Calculated properties

Compound  Symmetry  System  Functional  Remark  Result
W2SeTe3  Cm, No. 8  -  HSE  -  calculated minimum vertical band gap 1.427 eV
MnOF2  P21/c, No. 14  -  r²SCAN  -  electronic density of states near the Fermi level (within about 0.4 eV) 0.240 states/eV per atom; spin polarization near EF 100 %; maximum spin magnetic moment on a single atom 4.012 Bohr magnetons
Ba2GeO2S2  P21/m, No. 11  (010) facet, 12.2-Å-thick slab  HSE  -  ionization energy 6.3 eV
CdMn2Br6  P-31m, No. 162  -  LAK  -  magnetic moment 1.1 μB/atom
MgNi4Ga3  R-3m, No. 166  (10-10) facet, 5.9-Å-thick slab  r²SCAN+rVV10  -  surface energy 1.9 J m⁻²
ZrTeS4  -  sheet  HSE  -  ionization energy 6.5 eV
CsHO  Pnma, No. 62  (010) facet, 8.6-Å-thick slab  r²SCAN  -  surface energy 0.3 J m⁻²
CaAgCuSi2  I-4m2, No. 119  (100) facet, 8.2-Å-thick slab  HSE  -  calculated band gap 0.0 eV
CoSeS  P213, No. 198  (001) facet, 11.1-Å-thick slab  vdW-DF-cx  -  electronic density of states near the Fermi level (within about 0.2 eV) 0.624 states/eV per atom
CoNb3S6  P6322, No. 182  Zr_{Nb} center (site 1 of 2), site fraction 1/12  HSE  doubtful: a missing or small moment may come from starting with too little spin, or none  electronic density of states near the Fermi level (within about 0.4 eV) 0.192 states/eV per atom
BaYIn2  P4/mmm, No. 123  neutral V_{In} center, 32-atom simulation cell, with respect to the elemental phases  rev-vdW-DF2  doubtful: it includes the strain energy of another functional's geometry  energy of formation 1.4 eV
In2Ga2AlAs5  I-4m2, No. 119  Mg_{In} center, site fraction 1/6  r²SCAN  -  calculated largest gap near EF 0.843 eV; calculated energy separation between the highest filled and lowest empty states 0.000 eV
Mg2RuIrZn2  Pm, No. 6  -  GGA-PBEsol  -  electronic density of states near the Fermi level (within about 0.4 eV) 0.569 states/eV per atom; spin polarization near EF -8.84 %; maximum spin magnetic moment on a single atom 0.400 Bohr magnetons
Ta4Nb2C5  C2/m, No. 12  (110) facet, 9.0-Å-thick slab  r²SCAN  -  mean nearest-neighbour distance 2.091 Å; vertical distance between the film's topmost and bottommost nuclei 7.915 Å; closest atom–atom distance 2.012 Å
RbAgI2  I-4m2  (100) surface, 9.0 Å film  GGA-PBEsol  -  EA 2.9 eV
LaAgCuZn3  P-6m2, No. 187  neutral V_{Zn} center, 36-atom supercell  r²SCAN  -  average outward breathing displacement of the defect's nearest neighbours -0.020 Å; maximum change in position of a host atom 0.099 Å